When the recoil ejection of Zn from the surface of hydroxylated wurtzite ZnO(0001), with 5.6 bridging OH per nm² (kick along the outward normal to the Zn atom, which has 4 Zn-O bonds to the surface and lies 2.37 Å below the highest atom, 1.08 nm² cell at 0 K) is calculated with r2SCAN molecular dynamics (remark: not checked against measurements; may be off, as the trajectory didn't conserve energy well; it passes close to another atom; from the kinematics of one elastic head-on hit from behind, so not a sputtering threshold), the minimum He ion energy to give the threshold recoil is 55.1 eV, the minimum Ne ion energy to give the threshold recoil is 16.6 eV, the minimum Ar ion energy to give the threshold recoil is 12.7 eV, the minimum Kr ion energy to give the threshold recoil is 12.2 eV, the minimum Xe ion energy to give the threshold recoil is 13.5 eV and the minimum electron energy to give the threshold recoil is 280 keV.
When the recoil ejection of F from the surface of Si(110) with singly terminated top-layer atoms (0.8 per nm² carrying F instead of H, any others keeping H) (momentum imparted along the outward normal to the topmost atom, F, held to the surface by 1 F-Si bond, 1.25 nm² surface cell at 0 K) is calculated with r2SCAN molecular dynamics (remark: this method missed its lab check on differences between elements' cohesive energies; from the kinematics of one elastic head-on hit from behind, so not a sputtering threshold), the minimum He ion energy to give the threshold recoil is 12.0 eV, the minimum Ne ion energy to give the threshold recoil is 6.91 eV, the minimum Ar ion energy to give the threshold recoil is 7.90 eV, the minimum Kr ion energy to give the threshold recoil is 11.4 eV, the minimum Xe ion energy to give the threshold recoil is 15.6 eV and the minimum electron energy to give the threshold recoil is 56.6 keV.
When the recoil ejection of Br from the surface of rearranged form of amorphous InGaZnO4 with OH, then modified (OH replaced by Br: 0.9 per nm²) (kick along the outward normal to the Br atom, which has 1 Br-In bond to the surface and is outermost, 1.16 nm² cell at 0 K) is calculated with r2SCAN molecular dynamics (remark: not checked against measurements; it probably comes clear as an ion, and the cost of making it neutral is counted; a learned potential made the glass; from the kinematics of one elastic head-on hit from behind, so not a sputtering threshold), the minimum He ion energy to give the threshold recoil is 23.8 eV, the minimum Ne ion energy to give the threshold recoil is 6.72 eV, the minimum Ar ion energy to give the threshold recoil is 4.87 eV, the minimum Kr ion energy to give the threshold recoil is 4.33 eV, the minimum Xe ion energy to give the threshold recoil is 4.60 eV and the minimum electron energy to give the threshold recoil is 139 keV.
We ran r2SCAN molecular dynamics on the recoil ejection of F from the surface of surface obtained by adding 4.0 F atoms per nm² to bare Ru(0001) (momentum imparted along the outward normal to F lying 0.01 Å below the uppermost atom and held to the surface by 3 F-Ru bonds, 0.76 nm² surface cell at 0 K) (remark: this method missed its lab check on differences between elements' cohesive energies; the fragment may still share charge with the slab where its flight was stopped; from the kinematics of one elastic head-on hit from behind, so not a sputtering threshold) and found that its minimum He ion energy to give the threshold recoil is 7.31 eV, its minimum Ne ion energy to give the threshold recoil is 4.21 eV, its minimum Ar ion energy to give the threshold recoil is 4.81 eV, its minimum Kr ion energy to give the threshold recoil is 6.97 eV, its minimum Xe ion energy to give the threshold recoil is 9.51 eV and its minimum electron energy to give the threshold recoil is 35.2 keV.